Simulation summary

the gas-phase dissociative electron attachment e⁻ + CuCl2 → CuCl⁻ + Cl
functional: PBE0-D3(BJ)//ωB97X-D3(BJ)
remark: not checked against measurements; the double hybrid and the other functionals disagree
thermochemical threshold energy at 0 K: 1.36 eV

gas-phase dissociative ionization e⁻ + GeMe(vinyl) → GeMe⁺ + C2H3 + 2 e⁻
functional: B2GP-PLYP-D3(BJ)//ωB97X-D3(BJ)
remark: not checked against measurements
thermochemical threshold energy at 0 K: 10.18 eV

O⁻ formation from gaseous TaOCl by electron-induced ion-pair dissociation, leaving TaCl⁺
functional: CCSD(T)//ωB97X-D3(BJ)
remark: not checked against measurements; a ground state's spin is unsure; lacks the spin-orbit correction
thermochemical threshold energy at 0 K: 14.02 eV

gas-phase electron-impact dissociative ionization e + SnF₂Cl → SnF₂⁺ + Cl + 2e
functional: ωB97M-V//ωB97X-D3(BJ)
remark: not checked against measurements
thermochemical threshold energy at 0 K: 12.61 eV